Computed values

mBEEF predicts that monoclinic Ba2MgIn3 (space group Cm) has a D(E) averaged from about 0.2 eV below to about 0.2 eV above EF of 0.489 states/eV per atom.
HSE gives trigonal MgLaNi2P2 (space group P-3m1) a D(E) averaged from about 0.2 eV below to about 0.2 eV above EF of 0.329 states/eV per atom.
HISS gives V6IrGa (space group Pm-3) a D(E) averaged from about 0.2 eV below to about 0.2 eV above EF of 0.574 states/eV per atom.
r2SCAN+D3(BJ) predicts that orthorhombic Y2Ir2In (space group Immm) has a D(E) averaged from about 0.2 eV below to about 0.2 eV above EF of 0.627 states/eV per atom.
rVV10 predicts that hexagonal NbAgRu (space group P63/mmc) has a D(E) averaged from about 0.2 eV below to about 0.2 eV above EF of 1.266 states/eV per atom.
optB88-vdW gives Mg3ZnNi2In3 (space group P-62m) a D(E) averaged from about 0.2 eV below to about 0.2 eV above EF of 0.282 states/eV per atom.
AM05 gives YZrIn4 (space group F-43m) a D(E) averaged from about 0.2 eV below to about 0.2 eV above EF of 0.512 states/eV per atom.
rMS-RPBEl predicts that tetragonal HgMnPd (space group P4/nmm) (remark: not the ground state) has a D(E) averaged from about 0.2 eV below to about 0.2 eV above EF of 0.817 states/eV per atom, a spin polarization around the Fermi energy of 6.21 % and a maximum local spin moment of 3.214 Bohr magnetons.
r2SCAN+SOC gives CoIr7 (space group Fm-3m) a D(E) averaged from about 0.2 eV below to about 0.2 eV above EF of 0.832 states/eV per atom, a maximum local spin moment of 2.221 Bohr magnetons and a largest magnitude of the atomic orbital moment μL of 0.069 Bohr magnetons.
optB88-vdW predicts that tetragonal TiPd (space group P4/nmm) (remark: doubtful: the average over energy may be far from the value at the Fermi level itself, and can even change the other way) has a D(E) averaged from about 0.2 eV below to about 0.2 eV above EF of 1.075 states/eV per atom.
r²SCAN predicts that tetragonal PbCdSn2Sb4 (space group I-4) ((001)-plane biaxial strain: +0.8%) has a D(E) averaged from about 0.2 eV below to about 0.2 eV above EF of 0.297 states/eV per atom, a strain energy of 0.424 meV/atom and a mean biaxial stress (tension positive) of 0.233 GPa.
HSE gives orthorhombic Y2Au2Sn (space group Immm) (keeping the Y2Pt2Sn lattice) a D(E) averaged from about 0.2 eV below to about 0.2 eV above EF of 0.577 states/eV per atom.
DFT-LDA gives rhombohedral Ba2AuSi (space group R3m) a D(E) averaged from about 0.2 eV below to about 0.2 eV above EF of 0.811 states/eV per atom and a Fermi velocity averaged over the Fermi surface of 2.684 10⁵ m/s.
mTASK gives trigonal HfPt2Se4Te2 (space group P-3m1) (keeping the TiPt2Se4Te2 lattice) (remark: doubtful) a D(E) averaged from about 0.2 eV below to about 0.2 eV above EF of 0.195 states/eV per atom.
DFT-LDA predicts that tetragonal YCu2Ge2 (space group I4/mmm) has a D(E) averaged from about 0.2 eV below to about 0.2 eV above EF of 0.234 states/eV per atom.
MS-B86bl predicts that cubic WGe (space group P213) (uniaxially strained by -4.5% along [111]) has a D(E) averaged from about 0.2 eV below to about 0.2 eV above EF of 0.601 states/eV per atom.